Computed values

formula & space group & theory & result \\
\hline
Cs$_{5}$In(P$_{2}$Se$_{6}$)$_{2}$ & P4$_{2}$/m & r²SCAN+rVV10 & 5p orbital population per Cs atom (occupied states) 6.0; VBM-referenced center of mass of the occupied Cs 5p partial DOS -8.00 eV; 5s orbital population per In atom (occupied states) 1.0; VBM-referenced center of mass of the occupied In 5s partial DOS -5.96 eV; 5p orbital population per In atom (occupied states) 1.6; 3p orbital population per P atom (occupied states) 3.0 \\
C$_{24}$H$_{14}$F$_{12}$N$_{4}$O$_{8}$Rh$_{2}$ & P-1 & r²SCAN+rVV10 & 4d orbital population per Rh atom (occupied states) 7.6; VBM-referenced center of mass of the occupied Rh 4d partial DOS -1.88 eV; 2p orbital population per C atom (occupied states) 2.3; VBM-referenced center of mass of the occupied C 2p partial DOS -5.56 eV; 2p orbital population per O atom (occupied states) 4.6; VBM-referenced center of mass of the occupied O 2p partial DOS -5.32 eV \\
Ba2Co9O14 & R-3 & r²SCAN+U & 5p orbital population per Ba atom (occupied states) 5.9; VBM-referenced center of mass of the occupied Ba 5p partial DOS -11.49 eV; 3d orbital population per Co atom (occupied states) 7.2; VBM-referenced center of mass of the occupied Co 3d partial DOS -2.52 eV; 2p orbital population per O atom (occupied states) 5.1; VBM-referenced center of mass of the occupied O 2p partial DOS -3.46 eV \\
La3Pt2Si2N3 & I4/mmm & DFT (r2SCAN) & 5d orbital population per La atom (occupied states) 1.6; DOS-weighted average of E − E$_{F}$ over occupied La 5d states -2.99 eV; 4f orbital population per La atom (occupied states) 0.2; DOS-weighted average of E − E$_{F}$ over occupied La 4f states -2.53 eV; 5d orbital population per Pt atom (occupied states) 8.9; DOS-weighted average of E − E$_{F}$ over occupied Pt 5d states -4.90 eV \\
BaGa$_{2}$TiO$_{6}$ & C2/c & DFT (r2SCAN) & 3d orbital population per Ti atom (occupied states) 2.1; VBM-referenced center of mass of the occupied Ti 3d partial DOS -2.73 eV; 2p orbital population per O atom (occupied states) 5.0; VBM-referenced center of mass of the occupied O 2p partial DOS -1.87 eV \\
C$_{6}$H$_{18}$MgN$_{4}$O$_{12}$S$_{2}$ & P-1 & r²SCAN+rVV10 & 2p orbital population per N atom (occupied states) 3.4; VBM-referenced center of mass of the occupied N 2p partial DOS -4.46 eV; 1s orbital population per H atom (occupied states) 0.4; VBM-referenced center of mass of the occupied H 1s partial DOS -6.73 eV; 2p orbital population per C atom (occupied states) 2.8; VBM-referenced center of mass of the occupied C 2p partial DOS -4.35 eV \\
Hf$_{2}$ZrInN & P4/mmm & DFT (r2SCAN) & 5p orbital population per In atom (occupied states) 2.4; DOS-weighted average of E − E$_{F}$ over occupied In 5p states -2.85 eV; 2p orbital population per N atom (occupied states) 4.0; DOS-weighted average of E − E$_{F}$ over occupied N 2p states -5.46 eV \\
KTl$_{3}$Br$_{4}$ & Cmmm & r²SCAN+rVV10 & 3p orbital population per K atom (occupied states) 6.0; VBM-referenced center of mass of the occupied K 3p partial DOS -12.95 eV; 6s orbital population per Tl atom (occupied states) 1.9; VBM-referenced center of mass of the occupied Tl 6s partial DOS -4.00 eV; 6p orbital population per Tl atom (occupied states) 0.8; 4p orbital population per Br atom (occupied states) 5.5 \\
BaAg$_{2}$Ga$_{3}$ & Cmcm & DFT (r2SCAN) & 4p orbital population per Ga atom (occupied states) 2.5; DOS-weighted average of E − E$_{F}$ over occupied Ga 4p states -3.00 eV \\
LaNi5Ge3 & Cmcm & DFT (r2SCAN) & 5d orbital population per La atom (occupied states) 2.2; DOS-weighted average of E − E$_{F}$ over occupied La 5d states -2.79 eV; 4f orbital population per La atom (occupied states) 0.2; DOS-weighted average of E − E$_{F}$ over occupied La 4f states -1.83 eV; 3d orbital population per Ni atom (occupied states) 8.9; DOS-weighted average of E − E$_{F}$ over occupied Ni 3d states -2.10 eV \\
Ti$_{6}$NbNi$_{5}$ & Cmmm & DFT (r2SCAN) & 3d orbital population per Ti atom (occupied states) 2.9; DOS-weighted average of E − E$_{F}$ over occupied Ti 3d states -2.08 eV; 4d orbital population per Nb atom (occupied states) 4.8; DOS-weighted average of E − E$_{F}$ over occupied Nb 4d states -1.73 eV; 3d orbital population per Ni atom (occupied states) 8.8; DOS-weighted average of E − E$_{F}$ over occupied Ni 3d states -2.55 eV \\
Na$_{2}$BeS$_{2}$ & Ibam & DFT (r2SCAN) & 3p orbital population per S atom (occupied states) 5.0; VBM-referenced center of mass of the occupied S 3p partial DOS -1.67 eV \\
La$_{3}$PtZn$_{3}$ & Imm2 & DFT (r2SCAN) & 5d orbital population per La atom (occupied states) 2.5; DOS-weighted average of E − E$_{F}$ over occupied La 5d states -1.80 eV; 4f orbital population per La atom (occupied states) 0.2; DOS-weighted average of E − E$_{F}$ over occupied La 4f states -1.54 eV; 5d orbital population per Pt atom (occupied states) 9.0; DOS-weighted average of E − E$_{F}$ over occupied Pt 5d states -3.47 eV \\
YCo$_{2}$Ga & Pmma & DFT (r2SCAN) & 4p orbital population per Ga atom (occupied states) 2.5; DOS-weighted average of E − E$_{F}$ over occupied Ga 4p states -2.77 eV \\
Ni$_{8}$RuPt$_{2}$ & P-1 & DFT (r2SCAN) & 3d orbital population per Ni atom (occupied states) 8.8; DOS-weighted average of E − E$_{F}$ over occupied Ni 3d states -2.21 eV; 4d orbital population per Ru atom (occupied states) 7.4; DOS-weighted average of E − E$_{F}$ over occupied Ru 4d states -2.96 eV; 5d orbital population per Pt atom (occupied states) 9.0; DOS-weighted average of E − E$_{F}$ over occupied Pt 5d states -4.13 eV \\
BaPt$_{5}$Au$_{7}$ & Imm2 & DFT (r2SCAN) & 5p orbital population per Ba atom (occupied states) 6.0; DOS-weighted average of E − E$_{F}$ over occupied Ba 5p states -12.97 eV; 5d orbital population per Pt atom (occupied states) 9.1; DOS-weighted average of E − E$_{F}$ over occupied Pt 5d states -2.84 eV; 5d orbital population per Au atom (occupied states) 9.7; DOS-weighted average of E − E$_{F}$ over occupied Au 5d states -4.06 eV \\
titanium(IV) sulfate & R3 & DFT (r2SCAN) & 3d orbital population per Ti atom (occupied states) 2.0; VBM-referenced center of mass of the occupied Ti 3d partial DOS -4.20 eV; 3p orbital population per S atom (occupied states) 1.2; VBM-referenced center of mass of the occupied S 3p partial DOS -6.15 eV; 2p orbital population per O atom (occupied states) 4.8; VBM-referenced center of mass of the occupied O 2p partial DOS -2.98 eV \\
BaPdZnSn$_{2}$ & I-4m2 & DFT (r2SCAN) & 5p orbital population per Ba atom (occupied states) 6.0; DOS-weighted average of E − E$_{F}$ over occupied Ba 5p states -13.60 eV; 4d orbital population per Pd atom (occupied states) 9.4; DOS-weighted average of E − E$_{F}$ over occupied Pd 4d states -2.87 eV; 3d orbital population per Zn atom (occupied states) 10; DOS-weighted average of E − E$_{F}$ over occupied Zn 3d states -7.58 eV \\
Mn2Cu & P-1 & DFT (r2SCAN) & 3d orbital population per Mn atom (occupied states) 5.6; DOS-weighted average of E − E$_{F}$ over occupied Mn 3d states -3.26 eV; 3d orbital population per Cu atom (occupied states) 9.7; DOS-weighted average of E − E$_{F}$ over occupied Cu 3d states -3.29 eV \\
Sr$_{4}$YIn$_{5}$ & P4/mmm & DFT (r2SCAN) & 4d orbital population per Y atom (occupied states) 2.0; DOS-weighted average of E − E$_{F}$ over occupied Y 4d states -1.96 eV; 5s orbital population per In atom (occupied states) 1.5; DOS-weighted average of E − E$_{F}$ over occupied In 5s states -5.27 eV; 5p orbital population per In atom (occupied states) 2.6; DOS-weighted average of E − E$_{F}$ over occupied In 5p states -1.39 eV \\
La$_{3}$Ni$_{2}$Si$_{4}$ & C2/m & DFT (r2SCAN) & 3p orbital population per Si atom (occupied states) 2.9; DOS-weighted average of E − E$_{F}$ over occupied Si 3p states -2.80 eV \\
Cu$_{2}$PdTe$_{2}$Se & C2/m & DFT (r2SCAN) & 3d orbital population per Cu atom (occupied states) 9.7; DOS-weighted average of E − E$_{F}$ over occupied Cu 3d states -2.76 eV; 4d orbital population per Pd atom (occupied states) 9.1; DOS-weighted average of E − E$_{F}$ over occupied Pd 4d states -3.24 eV; 5s orbital population per Te atom (occupied states) 1.9; DOS-weighted average of E − E$_{F}$ over occupied Te 5s states -11.58 eV \\
NiPtTaO$_{6}$ & P4$_{2}$nm & r²SCAN+U & 3d orbital population per Ni atom (occupied states) 8.1; DOS-weighted average of E − E$_{F}$ over occupied Ni 3d states -2.89 eV; 5d orbital population per Pt atom (occupied states) 7.3; DOS-weighted average of E − E$_{F}$ over occupied Pt 5d states -4.38 eV; 5d orbital population per Ta atom (occupied states) 2.3; DOS-weighted average of E − E$_{F}$ over occupied Ta 5d states -4.45 eV \\
CsLiPb$_{2}$Br$_{6}$ & R3 & r²SCAN+rVV10 & 5p orbital population per Cs atom (occupied states) 6.0; VBM-referenced center of mass of the occupied Cs 5p partial DOS -7.34 eV; 6s orbital population per Pb atom (occupied states) 2.0; VBM-referenced center of mass of the occupied Pb 6s partial DOS -6.72 eV; 6p orbital population per Pb atom (occupied states) 1.4; 4p orbital population per Br atom (occupied states) 5.5 \\